Simulation summary

Calculations on the reaction CoCp2 → Co(C5H5)* + C5H5* (CoCp2 = bis(cyclopentadienyl)cobalt) on OH-terminated amorphous HfO2 (6.7 OH nm⁻²) (1.19 nm² cell) with HSE06-D3(BJ)//r2SCAN+rVV10 (remark: not checked against measurements; a structure isn't fully relaxed; its electronic state is in doubt; one patch of a glass that a learned potential made) yield an energy change of reaction from isolated reactants to adsorbed products of -0.57 eV.